(11-20)-oriented ordered K0.8Na0.2At surface in R-3m, no. 166, film thickness 10.0 Å by mBEEF → theoretical smallest direct gap 3.396 eV
zeta-Sn3Cu10 in P6_3/m, no. 176, substitutional manganese impurity at the copper site (site 1 of 4), site fraction 1/20 by WC (remark: doubtful: it includes the strain energy of another functional's geometry) → substitution energy 0.67 eV
Ga3Ti5 in C2/c, no. 15, neutral titanium vacancy (6-fold site), simulation box of 32 atoms by HSE06 → density of states within about 0.4 eV of the Fermi level 0.411 states/eV per atom, spin polarisation near the Fermi level 2.38 %, net spin moment of the cell 17.25 μB, largest spin moment on one atom 0.889 μB
FeTi2O5 in Cmcm, (001) surface, 20.0 Å film by r²SCAN → net moment 0.50 μB per atom
(0 0 1)-oriented NbYSi surface in I4/mmm, no. 139, film thickness 15.5 Å by PBEsol → surface energy 0.93 J/m²
(0 0 1)-oriented In6NiRh5 surface in P2/m, no. 10, film thickness 20.5 Å by PBEsol → surface energy 1.23 J/m²
CuGa2AsS2 in I-4m2 by PBEsol → onset of strong absorption (10 per μm) 1.629 eV, reflectance at 589 nm 30.96 %, refractive index at 589 nm 3.394, extinction coefficient at 589 nm 0.598, refractive index at 193 nm 1.684, extinction coefficient at 193 nm 2.555
(1 1 0)-oriented ordered Hf0.5Ti0.5Si2 surface in F222, no. 22, film thickness 8.4 Å by rVV10 (remark: doubtful: it includes the strain energy of another functional's geometry) → surface energy 2.21 J/m²
Rh2YB2C in Fmmm, no. 69 by PBEsol → bulk modulus 219 GPa
V3C, (100) film, about 8 Å thick by PBEsol → lattice constant a 2.782 Å, lattice constant b 7.827 Å, mean distance to the nearest neighbour 1.971 Å, height between the outermost atoms 6.555 Å
(1 0 0)-oriented AlAg4Au surface in Cmmm, no. 65, film thickness 7.8 Å by r2SCAN+SOC → work function 4.39 eV
(1 0 1)-oriented ZnTi surface in P4/mmm, no. 123, film thickness 18.0 Å by LDA → work function 4.57 eV
α-cristobalite GeO2, substitutional selenium impurity at the oxygen site, site fraction 1/16 by PBEsol → substitution energy 2.78 eV
CdHg3Te4 in Amm2, In substituting for Hg (site 1 of 2), 1 in 12 by HSE06 → theoretical gap between filled and empty levels 0.000 eV
Ag5Hg4 in I4/mmm, no. 139 by OFR2 → theoretical band gap 0.00 eV
Cu2AgCa2 in C2/c, no. 15 by PBEsol → bulk modulus 55 GPa
Rh3W in Pm-3m, no. 221 by r²SCAN → energy of formation -0.23 eV per atom
Sc2Cu2Zn3 in C2/m, (100) surface, 8.3 Å film by HSE06 → theoretical band gap 0.00 eV
AsSeCl in P2_1/m, no. 11, sheet, N = 2 layers by rev-vdW-DF2 → electron affinity 4.96 eV
Ni2CoW in I4/mmm, no. 139 by HSE03 (remark: doubtful: the cells may be in different spin or electronic states, so their differences needn't come from the stated change) → density of states within about 0.2 eV of the Fermi level 0.505 states/eV per atom
Cd4Zn2S3Te3 in P3m1 by mBJ → theoretical widest gap near the Fermi level 1.311 eV, theoretical gap between filled and empty levels 1.311 eV
(11-20)-oriented ordered Cd0.4Zn0.6S0.2Te0.8 surface in R3m, no. 160, film thickness 4.3 Å by r²SCAN → surface energy 0.17 J/m²
ordered Hf0.5Ti1.5IrAl8 in I4mm, no. 107 by PBEsol+D3(BJ)-ATM → volume 15.6 Å³ per atom
inverse Heusler CoFe2Si, substitutional rhodium impurity at the cobalt site, site fraction 1/8 by HSE06 → largest spin moment on one atom 3.109 μB
Al2Pt4LaMg in R-3m, no. 166, substitutional cadmium impurity at the aluminum site, site fraction 1/8 by r²SCAN → substitution energy 1.60 eV
(1 0 0)-oriented ordered NaIn0.5Ga0.5Se2 surface in I-4, no. 82, film thickness 10.1 Å by BEEF-vdW → ionization potential 5.57 eV
Ga3V2NbF18 in P-1, no. 2 by r²SCAN (remark: doubtful) → mean electron mass 2.44 electron masses
Bi2Ti4O11 in P-1, P substituting for O (site 5 of 6), 1 in 22 by r2SCAN+D3(BJ) → theoretical gap between filled and empty levels 0.455 eV
(1 1 0)-oriented Al2AgTi surface in P4mm, no. 99, film thickness 4.2 Å by r2SCAN+SOC → density of states within about 0.2 eV of the Fermi level 0.909 states/eV per atom
Ga2AlLi3O6 in C2/m, no. 12, neutral gallium-on-lithium antisite defect (site 2 of 2), 36-atom cell, μi = μi(pure element) by PBEsol → defect formation energy 5.43 eV
Ru2Mo5MnC4N4 in P-3m1, no. 164, far configuration by SCAN+rVV10 (remark: doubtful: it includes the strain energy of another functional's geometry) → interaction energy of the pair (negative for attraction) 0.179 eV
stannite SnZnCu2Se4 by M06-SX → theoretical gap between filled and empty levels 0.902 eV